clean Mo(110) surface, reaction HfCl4 → HfCl3* + Cl* at a full inhibitor layer of acetylacetone (enol) (bound by Hacac → C5H7O2* + ½ H2; 3.3 per nm²), less one molecule per cell,, cell footprint 1.54 nm² by r2SCAN+rVV10 => partial charge of the reacting Mo atom at the transition state from Bader analysis 0.14 e, partial charge of the reacting Hf atom at the transition state from Bader analysis 2.28 e, partial charge of the reacting Cl atom at the transition state from Bader analysis -0.65 e